Simulation summary

trigonal Li2WF6 in P312 / PBEsol+SOC / DOS near EF (about ±0.2 eV) 0.994 states/eV per atom
orthorhombic Nb2Ru5Al in Pmmm / LDA / DOS near EF (about ±0.2 eV) 0.905 states/eV per atom
hcp Cd / PBEsol (remark: doubtful: it relaxed to a cell whose proportions differ from the given one's by over 8%) / DOS near EF (about ±0.2 eV) 0.283 states/eV per atom / mean carrier speed at the Fermi energy 11.83 10⁵ m/s
tetragonal Ni3CdAl2 in P4/mmm / r2SCAN / DOS near EF (about ±0.2 eV) 0.462 states/eV per atom